{"compound": "CuNaF₄", "space_group": "C2/m", "method": "AFQMC on cohesion (against r2SCAN)", "auxiliary-field quantum Monte Carlo correction to the cohesive energy [eV per atom]": -0.24}
{"compound": "AgAsTeO₆", "space_group": "P312", "method": "AFQMC on cohesion (against r2SCAN)", "auxiliary-field quantum Monte Carlo correction to the cohesive energy [eV per atom]": 0.00}
{"compound": "GaCsH₄", "space_group": "F-43m", "method": "AFQMC on cohesion (against r2SCAN)", "auxiliary-field quantum Monte Carlo correction to the cohesive energy [eV per atom]": 0.05}
{"compound": "CaLiBO₃", "space_group": "P-1", "method": "AFQMC on cohesion (against r2SCAN)", "auxiliary-field quantum Monte Carlo correction to the cohesive energy [eV per atom]": -0.08}